Q: What does r²SCAN give for an extra Co atom in amorphous LaAlO3 (charge 0, mean over cells) (remark: a learned potential made the glass)?
A: The Bader charge of Co (at the start of migration) is 0.22 e, the net spin moment (at the start of migration) is 1 μB, the distance from Co to its nearest atom (at the start of migration) is 1.85 Å and the strain energy of the glass (at the start of migration) is 0.65 eV.

Q: What does r2SCAN on r2SCAN+rVV10 geometries give for a Co atom (in CoHS; bonded to S, and to 2 O of the surface) of the adsorbed product of the step O-Co(C5H5)* + H2S → O-Co(SH)* + CpH (earlier: CoCp2 binds at O-H and loses Cp as CpH) on (101) surface of α-cristobalite SiO₂ with a single-silanol density of 4.9 nm⁻² (surface coverage 0.61 nm⁻²) (remark: the product may have lower forms; less sure, as electrons probably drifted into a level that the hole pulls down)?
A: The Bader charge of Co (with the core hole, counting its charge) is 1.03 e, the local spin moment of Co (with the core hole) is 1.50 μB and the adsorbate's gain of Bader electrons with the core hole (which overstates the charge transfer) is 0.57.